DFT results

Task: estimate the HSE result for the (110) surface of PtNi5 (space group P4/mmm) (7.3 Å film) (remark: doubtful: the run may have ended in a false, metastable or unconverged electronic or spin state).
Answer: total magnetic moment per atom 0.85 Bohr magnetons per atom